Simulation summary

formula, symmetry, system, functional, strain energy Es [meV per atom], mean in-plane stress (negative in compression) [GPa]
Zr₃Ti₆CN₂, C2/m, "+2.4% biaxial strain in the (001) plane, other dimensions held", PET-MAD-S 1.6 (machine-learned potential), 16.60, 6.974